DFT results

Within PBEsol+DMFT at 600 K, Rh3V2O10 (P21/c) (remark: with its metals' d counts shifted unequally) is found to have a Z_DMFT of 0.79.